| formula | symmetry | system | functional | remark | result |
|---|---|---|---|---|---|
| intermetallic AuGa | Pnma, No. 62 | Pb-on-Ga substitution, 1 out of 16 | GAM | - | D(E) averaged from about 0.4 eV below to about 0.4 eV above EF 0.291 states/eV per atom |
| ThOsSi3 (thorium osmium silicide) | I4mm, No. 107 | Ge-on-Si substitution (5-fold site), x_Ge = 16.7% | HSE | - | D(E) averaged from about 0.4 eV below to about 0.4 eV above EF 0.270 states/eV per atom |
| ZrTi3Ge2 | Fmm2 | - | MS-PBEl | - | D(E) averaged from about 0.4 eV below to about 0.4 eV above EF 0.965 states/eV per atom |
| Nb3HfC2N2 | Cm, No. 8 | - | GGA-PBEsol | - | D(E) averaged from about 0.4 eV below to about 0.4 eV above EF 0.365 states/eV per atom |
| intermetallic Sc4PtAu2Zn | R-3m, No. 166 | - | OFR2 | - | D(E) averaged from about 0.4 eV below to about 0.4 eV above EF 0.679 states/eV per atom |
| YMnRuC2 (yttrium manganese ruthenium carbide) | I-4m2, No. 119 | - | GAM | - | D(E) averaged from about 0.4 eV below to about 0.4 eV above EF 0.538 states/eV per atom; spin polarisation of the electronic states near the Fermi level -31.67 %; largest on-site spin moment 1.468 Bohr magnetons |
| Ta3Cu2 | I4/mmm | W substituting for Ta (14-fold site), 6.67% W | HSE | - | D(E) averaged from about 0.4 eV below to about 0.4 eV above EF 0.408 states/eV per atom |
| Ba2AgAuSb2 | P-6m2 | - | HSE | - | D(E) averaged from about 0.4 eV below to about 0.4 eV above EF 0.041 states/eV per atom |
| SnPtSe4 (tin platinum selenide) | P-3m1, No. 164 | Bi-on-Se substitution (site 4 of 4), 1 out of 24 | HISS | - | D(E) averaged from about 0.4 eV below to about 0.4 eV above EF 0.172 states/eV per atom |
| intermetallic MoCuAl4 | I4/mmm, No. 139 | In-on-Al substitution, 1 out of 16 | GGA-PBEsol | - | D(E) averaged from about 0.4 eV below to about 0.4 eV above EF 0.185 states/eV per atom |
| Ca6In2O | Fm-3m | - | OFR2 | doubtful | D(E) averaged from about 0.4 eV below to about 0.4 eV above EF 0.692 states/eV per atom |
| NbWSSe3 | Pmn21 | - | LDA | - | D(E) averaged from about 0.4 eV below to about 0.4 eV above EF 0.447 states/eV per atom |
| intermetallic Ta4FeRh | P4/mcc, No. 124 | - | HSE | - | D(E) averaged from about 0.4 eV below to about 0.4 eV above EF 0.653 states/eV per atom |
| HfZr4C5 | C2/m | neutral O interstitial, 30-atom cell | r²SCAN | - | D(E) averaged from about 0.4 eV below to about 0.4 eV above EF 0.150 states/eV per atom |
| intermetallic ZrFe5Ga7 | C2, No. 5 | neutral missing Ga atom (next to 4 Fe and 6 Ga), 26-atom supercell | HISS | - | D(E) averaged from about 0.4 eV below to about 0.4 eV above EF 0.275 states/eV per atom; spin polarisation of the electronic states near the Fermi level -15.83 %; M_tot per cell 26.06 Bohr magnetons; largest on-site spin moment 3.080 Bohr magnetons |
| intermetallic Nb3W | R-3m, No. 166 | neutral W on the Nb site, 32-atom supercell | r²SCAN | - | D(E) averaged from about 0.4 eV below to about 0.4 eV above EF 1.056 states/eV per atom |
| intermetallic ZrMn4In | F-43m, No. 216 | - | HSE | - | D(E) averaged from about 0.4 eV below to about 0.4 eV above EF 0.403 states/eV per atom; spin polarisation of the electronic states near the Fermi level -33.25 %; largest on-site spin moment 4.170 Bohr magnetons |
| Co5Ge (cobalt germanide) | Cmmm, No. 65 | neutral O in an interstitial position, 36-atom supercell | HSE | doubtful: the cells may be in different spin or electronic states, so their differences needn't come from the stated change | D(E) averaged from about 0.4 eV below to about 0.4 eV above EF 0.253 states/eV per atom; spin polarisation of the electronic states near the Fermi level -16.39 %; M_tot per cell 52.4 Bohr magnetons; largest on-site spin moment 2.150 Bohr magnetons |
| intermetallic ScHfZr6 | P-6m2, No. 187 | Mo-on-Zr substitution (site 1 of 2), 1 out of 18 | HSE | - | D(E) averaged from about 0.4 eV below to about 0.4 eV above EF 0.638 states/eV per atom |
| TiNb6Ga | Amm2 | Hf substituting for Ti, 1 in 4 | r2SCAN+rVV10 | - | D(E) averaged from about 0.4 eV below to about 0.4 eV above EF 0.983 states/eV per atom |
| CsPd2F5 (cesium palladium fluoride) | C2/c, No. 15 | neutral H in an interstitial position, 32-atom supercell | r²SCAN | - | D(E) averaged from about 0.4 eV below to about 0.4 eV above EF 0.247 states/eV per atom |
| MgScCu4 | F-43m | - | GGA-PBEsol | - | D(E) averaged from about 0.4 eV below to about 0.4 eV above EF 0.509 states/eV per atom |
| Pt2Pd | I4/mmm | Ni substituting for Pt, 1 in 18 | optB88-vdW | - | D(E) averaged from about 0.4 eV below to about 0.4 eV above EF 1.557 states/eV per atom; spin polarisation of the electronic states near the Fermi level -5.11 %; largest on-site spin moment 0.730 Bohr magnetons |
| intermetallic MgY4Rh5 | P4/mmm, No. 123 | neutral missing Y atom (14-fold site), 40-atom supercell | HSE | - | D(E) averaged from about 0.4 eV below to about 0.4 eV above EF 0.321 states/eV per atom |